Computed values

RbPb2F5 (Immm, #71); r²SCAN+rVV10; D_calc 6.77 g/cm³; energy relative to competing phases 50 meV per atom; E_coh 4.04 eV atom⁻¹
ThOs2Ge2 (I4/mmm, #139); r2SCAN; formation energy -0.49 eV atom⁻¹